Computed values

Mo((CH3)3CN)(N(CH3)2)2 adsorbed on Si-terminated Mo3Si(110) by r2SCAN+rVV10//rev-vdW-DF2 (remark: the same calculation in rev-vdW-DF2 missed its lab check) => formation energy (against Mo(s), CH4(g), NH3(g) and H2(g)) 5.61 eV
fourth transition state in the aqueous cleavage of the Ge-O bond of Ge(OH)3-OGeH3 (a cluster model of GeO2) by H2O2 (keeping its O-O bond), 3 further explicit waters, etchant at 1 mol/L, associative path; at this point: Ge-O breaks by B3LYP-D4/C-PCM => Ge-O distance (bond to the leaving group) 2.438 Å, magnitude of the imaginary frequency 90 cm-1
gaseous TiCl by ωB97M(2)//PBE0-D3(BJ) => energy of the broken-symmetry doublet relative to the quartet 32.4 kJ/mol
clean Cu(111), (2,4-dimethylpentadienyl)(ethylcyclopentadienyl)ruthenium adsorbed, 0.88 nm² cell by r2SCAN+rVV10 (remark: crowded by its periodic images) => change in the cell's dipole moment on adsorption (positive if its positive end points outward) 0.63 e Å, change in work function on adsorption -1.29 eV, zero-point correction to the adsorption energy -0.05 eV, harmonic entropy of adsorption (250 °C, 1 bar) -181 J/(mol K)
Ru(0001), with a quarter layer of O in hcp hollows (2×2), Si atom (bonded to N and 3 C; one of 2 alike) of intact adsorbed SiMe3(NHSiMe3), coverage 0.99 per nm² by RPBE ΔSCF on r2SCAN+rVV10 geometries (remark: not checked against measurements; the hole is probably overscreened in this small cell) => core-level Si 2p3/2 binding-energy shift (relative to Si bonded to N and 3 C in gaseous SiMe3(NHSiMe3), after adding the adsorbate-free surface's work function) -0.26 eV
a-SiO2 with an OH site density of 4.1 sites/nm², pentakis(dimethylamido)tantalum adsorbed, 1.45 nm² cell by rev-vdW-DF2//r2SCAN+rVV10 (remark: not checked against measurements; one patch of a glass that a learned potential made; the slab has a lower form) => molecular adsorption energy (negative if bound) -1.12 eV
the gas-phase dissociation ScH(NHMe)2⁺ (rearranged) → ScH(NHMe) + NHMe⁺ (rearranged) by ωB97M-V//ωB97X-D3(BJ) (remark: not checked against measurements) => dissociation energy at 0 K 3.45 eV
single Ru_Ir defect on a site 0.7 Å under the stepped (211) surface of Ir by BEEF-vdW on rescaled rev-vdW-DF2 geometries (remark: the same calculation in rev-vdW-DF2 missed its lab check on pure metals) => substitution energy (Ru taken from solid Ru, Ir returned to solid Ir) 0.05 eV, segregation energy (from the like site 4.6 Å deep, negative if this site is favored) 0.21 eV
NiSi in Pnma, Al on Si's site, rich limits set by the pure elements or spontaneous vacancies, ignoring other compounds by r²SCAN (remark: not checked against measurements) => solution energy (Ni-rich, Al from bulk Al) -1.12 eV, solution energy (Si-rich, Al from bulk Al) -0.17 eV
Ta (bcc) Sigma 11 CSL grain boundary (symmetric tilt, plane (332), rotation axis [1-10]) by r²SCAN => radius of the largest interstitial hole, to the nearest nucleus 2.01 Å
non-crystalline In–Ga–Zn oxide with [In]:[Ga]:[Zn] = 1:3:6, H atom (neighbours Zn at 1.62 Å (which has 3 O), Zn at 1.89 Å (4 O); nearest O at 2.65 and 2.88 Å) at an O vacancy holding one H (charge 0; as H on metal; the missing O was bonded to 2 Ga and 2 Zn; nearest metals Zn at 1.8 Å, Zn at 2.2 Å, Ga at 2.7 Å, Ga at 3.1 Å and Ga at 3.4 Å) by r²SCAN (remark: not checked against measurements; a learned potential made the glass; this form is never the stable one in HSE06) => isotropic ¹H hyperfine coupling 5 MHz, principal ¹H hyperfine value (smallest in size) 4.2 MHz, principal ¹H hyperfine value (middle in size) 4.4 MHz, principal ¹H hyperfine value (largest in size) 6.3 MHz
gas-phase ligand exchange between MoF6 and Al(CH3)2Cl to form MoClF5 and Al(CH3)2F by ωB97X-D3(BJ) => Mo-Cl distance (new bond in the first product) 2.24 Å, Mo-Cl Mayer bond order (new bond in the first product) 1.19, Hirshfeld charge on the Mo in the first product 1.06 e, Al-F distance (new bond in the second product) 1.67 Å, Al-F Mayer bond order (new bond in the second product) 1.06, Hirshfeld charge on the Al in the second product 0.65 e
reaction 2 Ta(CH3O)5(g) + 11 [Al(CH3)2Cl]2(g) → Ta2Al(s) + 10 Al(CH3O)(CH3)2(g) + 11 Al(CH3)Cl2(g) + 13 CH3(g) by r2SCAN+rVV10//rev-vdW-DF2 (remark: this method missed its lab check, putting depositions too far uphill) => electronic reaction energy 37.47 eV, reaction free energy with each gas at 1 bar (200 °C) 18.92 eV, reaction free energy with each gas at 1 bar (300 °C) 15.47 eV, reaction free energy with each gas at 1 bar (400 °C) 12.07 eV
gaseous MoO2Cl(NMe2), name: chloro(dimethylamido)dioxomolybdenum by ωB97X-D3(BJ) => Hirshfeld charge on the Mo atom 0.88 e, Hirshfeld charge on each O atom -0.35 e, Hirshfeld charge on the Cl atom -0.22 e, Hirshfeld charge on the dimethylamido ligand 0.05 e
amorphous In-Ga-Zn oxide (In:Ga:Zn = 1:1:2), In atom (bonded to 5 O; 2.34 Å from the defect) at an O vacancy (charge +2; the missing O was bonded to 1 In, 1 Ga and 2 Zn; nearest metals Zn at 1.8 Å, In at 2.3 Å, Zn at 2.5 Å, Zn at 3.0 Å and Ga at 3.1 Å) by LAK on r2SCAN geometries (remark: such values missed their lab check, which had only other elements; a learned potential made the glass; includes a lasting rearrangement of the glass) => quadrupole coupling C_Q of ¹¹⁵In 390 MHz
single gas-phase pair of neutral Si and Pt atoms, lowest electronic state found by scalar-relativistic r2SCAN => highest occupied orbital energy (0.6 Å apart) -5.66 eV, highest occupied orbital energy (0.7 Å apart) -5.48 eV, highest occupied orbital energy (0.8 Å apart) -5.39 eV, highest occupied orbital energy (0.9 Å apart) -5.35 eV, highest occupied orbital energy (1 Å apart) -4.83 eV, highest occupied orbital energy (1.1 Å apart) -4.34 eV